Calculated properties

Q: What does hybrid DFT (HSE06) give for Ni5S (P-1) (at the lattice parameters of Pd5S)?
A: The calculated bandgap energy is 0.00 eV.